DFT results

Task: estimate the LDA (VWN) result for Ag₇Cu (space group Fmmm, no. 69).
Answer: electronic DOS in a window of about ±0.2 eV centered on the Fermi energy 0.274 states/eV per atom

Q: What does r²SCAN give for In3Se (space group Imm2) (on the lattice of In3Te)?
A: The electronic DOS in a window of about ±0.2 eV centered on the Fermi energy is 0.326 states/eV per atom and the mean Fermi velocity ⟨v_F⟩ is 8.702 10⁵ m/s.

Task: estimate the rev-vdW-DF2 result for PtTa2Te6 (space group P-1) (remark: doubtful: it relaxed to a cell whose proportions differ from the given one's by over 8%).
Answer: electronic DOS in a window of about ±0.2 eV centered on the Fermi energy 0.433 states/eV per atom

Q: What does GGA-PBEsol give for GeNi₂Si (space group Pmc2₁, no. 26) (remark: doubtful)?
A: The electronic DOS in a window of about ±0.2 eV centered on the Fermi energy is 0.255 states/eV per atom.

Task: estimate the HSE result for Ag₂SeTe₂ (space group C2/m, no. 12) (biaxially strained by -1.5% in the (001) plane).
Answer: electronic DOS in a window of about ±0.2 eV centered on the Fermi energy 0.361 states/eV per atom

Task: estimate the LAK result for CCr₂Sc₂Si₂ (space group C2/m, no. 12).
Answer: electronic DOS in a window of about ±0.2 eV centered on the Fermi energy 0.325 states/eV per atom

Q: What does GGA-PBEsol give for Cl₆InKTiTl (space group R3, no. 146)?
A: The electronic DOS in a window of about ±0.2 eV centered on the Fermi energy is 0.719 states/eV per atom, the spin polarization P close to the Fermi level is 100 % and the largest single-site spin moment (m_max) is 0.827 μB.

Task: estimate the PBEsol+SOC result for HfFe2 (space group Fd-3m) (on the lattice of HfMo2).
Answer: electronic DOS in a window of about ±0.2 eV centered on the Fermi energy 0.597 states/eV per atom, largest single-site spin moment (m_max) 2.356 μB and largest orbital moment magnitude on any atom 0.061 μB